When ZrSnTe<sub>4</sub> (Cmc2<sub>1</sub>) is calculated with r2SCAN+rVV10, the B<sub>0</sub> is 26 GPa.

We ran DFT-r2SCAN on BaZn<sub>5</sub> (Pnma) and found that its ⟨V<sub>Bader</sub>⟩(Ba) is 27.3 Å³ and its ⟨V<sub>Bader</sub>⟩(Zn) is 18.1 Å³.

When Ca<sub>4</sub>Mg<sub>3</sub>Au (P4/mmm) is calculated with DFT-r2SCAN, the bare conduction-electron plasma energy E<sub>p</sub> is 5.15 eV, the minimum unscreened plasma energy over polarizations is 5.05 eV, the first (lowest) plasmon energy is 9.84 eV, the plasmonic quality factor −ε<sub>1</sub>/ε<sub>2</sub> at 633 nm is 0.90, the percentage of solar radiation absorbed by an opaque slab is 29 % and the luminous transmittance of a 10 nm thick film is 46 %.

We ran r2SCAN+rVV10 on La4BiNTe (Cmcm) and found that its ⟨V<sub>Bader</sub>⟩(La) is 25.8 Å³, its ⟨V<sub>Bader</sub>⟩(Bi) is 45.7 Å³, its ⟨V<sub>Bader</sub>⟩(N) is 14.8 Å³ and its ⟨V<sub>Bader</sub>⟩(Te) is 42.0 Å³.

We ran DFT-r2SCAN on TiNb<sub>8</sub> (I4/mmm) and found that its G-modulus is 26.9 GPa, its Young's modulus (Y) is 76.5 GPa, its Poisson ratio (ν) is 0.42, its theoretical density is 8.15 g/cm³, its bulk modulus of elasticity is 167 GPa and its universal elastic anisotropy (A<sub>U</sub>) is 2.6.

We ran DFT-r2SCAN on NaCuTiSe<sub>3</sub> (P2<sub>1</sub>/m) and found that its magnitude of e²qQ/h at the Cu site is 6.86 MHz, its highest zero-field quadrupole resonance frequency of the Cu nuclei is 3.47 MHz, its Ti-site V<sub>zz</sub> is -2.00 ×10²¹ V/m², its titanium electric field gradient (EFG) asymmetry parameter is 0.32, its magnitude of e²qQ/h at the Ti site is 11.9 MHz and its highest zero-field quadrupole resonance frequency of the Ti nuclei is 2.53 MHz.

We ran DFT-r2SCAN on Hf<sub>2</sub>Zn<sub>3</sub>Ga<sub>3</sub> (Pmmm) and found that its second-order elastic constant C<sub>11</sub> is 218 GPa, its second-order elastic constant C<sub>12</sub> is 67.0 GPa, its second-order elastic constant C<sub>13</sub> is 71.5 GPa, its second-order elastic constant C<sub>22</sub> is 213 GPa, its second-order elastic constant C<sub>23</sub> is 67.4 GPa and its second-order elastic constant C<sub>33</sub> is 222 GPa.

We ran DFT-r2SCAN on UFe₂Ge₂ (I4/mmm) and found that its average net Bader charge per U atom is 1.48 e, its average net Bader charge per Fe atom is 0.14 e and its average net Bader charge per Ge atom is -0.87 e.

When La4MgGa (Pm) is calculated with DFT-r2SCAN, the B<sub>0</sub> is 35 GPa.

We ran DFT-r2SCAN on Sc<sub>4</sub>IrAu<sub>2</sub> (R-3m) and found that its average volume per atom is 20.4 Å3/atom.

When Ca<sub>2</sub>Zn<sub>3</sub>Ga<sub>5</sub> (Ibam) is calculated with DFT-r2SCAN, the Ca-site V<sub>zz</sub> is 1.21 ×10²¹ V/m², the calcium electric field gradient (EFG) asymmetry parameter is 0.03, the magnitude of e²qQ/h at the Ca site is 1.20 MHz and the highest zero-field quadrupole resonance frequency of the Ca nuclei is 0.256 MHz.

We ran DFT-r2SCAN on Ca<sub>3</sub>Cu<sub>8</sub>Ag (R3m) and found that its ε″ (interband, 3 eV) is 6.8 and its ε″ (interband, 5 eV) is 4.4.

We ran GW (G0W0 from r2SCAN) on barium yttrium oxide (Pnma) and found that its calculated min. direct gap is 5.48 eV, its Z<sub>VBM</sub> is 0.77, its CBM quasiparticle weight Z is 0.84, its calculated band gap including spin-orbit coupling is 5.48 eV and its calculated minimum direct band gap with spin-orbit coupling is 5.48 eV.

When Ni<sub>2</sub>BiTe (Pbcm) is calculated with DFT-r2SCAN, the density of states at the Fermi level with spin-orbit coupling is 0.55 per eV per atom.

When Cs<sub>4</sub>GeS<sub>4</sub> (P4<sub>2</sub>/nmc) is calculated with r2SCAN+rVV10, the ⟨V<sub>Bader</sub>⟩(Cs) is 39.9 Å³, the ⟨V<sub>Bader</sub>⟩(Ge) is 12.1 Å³ and the ⟨V<sub>Bader</sub>⟩(S) is 37.4 Å³.

We ran r2SCAN+U shifted to the HSE06 gap on CrV<sub>3</sub>Sb<sub>2</sub>(PO<sub>4</sub>)<sub>6</sub> (P1) and found that its static refractive index n(0) is 1.80, its high-frequency relative permittivity is 3.22, its optical constant n at 589 nm is 1.83, its Δn(λ → ∞) is 0.090, its double refraction for 589 nm light is 0.097 and its Abbe value is 30.

We ran DFT-r2SCAN on MoRh<sub>2</sub>Zn (P4/mmm) and found that its Mo-site V<sub>zz</sub> is 1.43 ×10²¹ V/m², its molybdenum electric field gradient (EFG) asymmetry parameter is 0.00, its magnitude of e²qQ/h at the Mo site is 0.762 MHz, its highest zero-field quadrupole resonance frequency of the Mo nuclei is 0.229 MHz, its Rh-site V<sub>zz</sub> is 4.29 ×10²¹ V/m² and its rhodium electric field gradient (EFG) asymmetry parameter is 0.00.

When ScAs3O9 (Cc) is calculated with DFT-r2SCAN, the B/G is 1.36, the longitudinal wave speed c<sub>L</sub> is 4.66 km s⁻¹, the speed of sound (transverse waves) is 2.84 km s⁻¹, the Debye sound velocity v<sub>D</sub> is 3.13 km s⁻¹, the θ<sub>D</sub> is 380 K and the minimal lattice thermal conductivity (k<sub>min</sub>) is 0.96 W m⁻¹ K⁻¹.

When BaIrSb<sub>2</sub> (Cmcm) is calculated with r2SCAN+rVV10, the Sb 5p electron count per atom (filled states) is 3.7 and the occupied Sb 5p band center relative to the Fermi level is -3.29 eV.

When CaMn<sub>4</sub>P<sub>12</sub> (Im-3) is calculated with DFT-r2SCAN, the Mn 3d electron count per atom (filled states) is 5.9, the occupied Mn 3d band center relative to the Fermi level is -2.51 eV, the P 3p electron count per atom (filled states) is 3.5 and the occupied P 3p band center relative to the Fermi level is -4.37 eV.

When Ba3Sb2O7 (I4/mmm) is calculated with DFT-r2SCAN, the CIE L* is 25, the a* (CIELAB colour) is -6, the b* (CIELAB color) is -20 and the chroma C* is 21.

When Ag<sub>4</sub>Zn<sub>5</sub>Ga<sub>2</sub> (C2/m) is calculated with DFT-r2SCAN, the Ag 4d projected DOS at the Fermi level (states/eV per Ag atom) is 0.036, the Zn 3d projected DOS at the Fermi level (states/eV per Zn atom) is 0.006, the Ga 4s projected DOS at the Fermi level (states/eV per Ga atom) is 0.090 and the Ga 4p projected DOS at the Fermi level (states/eV per Ga atom) is 0.32.

We ran DFT-r2SCAN on Ce(PO<sub>4</sub>)Cl (C2/m) and found that its Ce-site V<sub>zz</sub> is -2.13 ×10²¹ V/m², its cerium electric field gradient (EFG) asymmetry parameter is 0.54, its P-site V<sub>zz</sub> is 2.08 ×10²¹ V/m², its phosphorus electric field gradient (EFG) asymmetry parameter is 0.64, its Cl-site V<sub>zz</sub> is -5.19 ×10²¹ V/m² and its chlorine electric field gradient (EFG) asymmetry parameter is 0.80.

When C7H11NO8Sr (P-1) is calculated with r2SCAN+rVV10, the formation enthalpy is -0.94 eV per atom.